Formula	Symmetry	Functional	ΔHf [eV atom⁻¹]
Sc2TiAgN	P4/mmm	DFT (r2SCAN)	-0.94
Li2PbSnCl6	R3, no. 146	r2SCAN+rVV10	-1.62
Hf3RhAu2Al3	P-62m, no. 189	DFT (r2SCAN)	-0.78
NdY2In3Se6	C2/m, no. 12	r2SCAN+rVV10	-1.49
CsPu2F7	Cmmm	DFT (r2SCAN)	-3.89
Sc4RuIn3	P4/mmm	DFT (r2SCAN)	-0.60
Sr2Pd3ZnAs4	P-4m2, no. 115	DFT (r2SCAN)	-0.80
Cs4AuHF2	P2/m	r2SCAN+rVV10	-1.55